First-principles data

Compound & Case & Theory & Remark & Adsorption energy E$_{ads}$ before reaction (negative = exothermic) [eV] & Reaction energy from separated reactants to product [eV] \\
\hline
α-cristobalite SiO$_2$(101) surface with 4.9 single silanols/nm² & etch step (*O)3SiF + H2O(g) → (*O)2SiF(OH) + *OH (H2O breaking the Si-O back bond; biaxially strained by +4%), 1.76 nm² cell & HSE06-D3(BJ)//r2SCAN+rVV10 with a ωB97M-V cluster correction & not checked against measurements; the reference surface relaxed to a lower form & -0.68 & 0.11 \\